Computed values

pristine (1̄11) facet of m-ZrO₂, surface Zr atom (bonded to 6 O, and to N of the adsorbate; 1.0 Å below the adsorbate-free surface's top heavy atom; one of 3 alike) beside the adsorbed product of the step Hf(NEtMe)4 → Hf(NEtMe)3* + NEtMe*, areal coverage of 0.75 per square nanometer; r²SCAN+rVV10 (remark: the product may have lower forms); length of the shortest zirconium–oxygen bond 2.05 Å; longest Zr–O bond 2.32 Å; Zr(surface)-N(adsorbate) bond distance 2.38 Å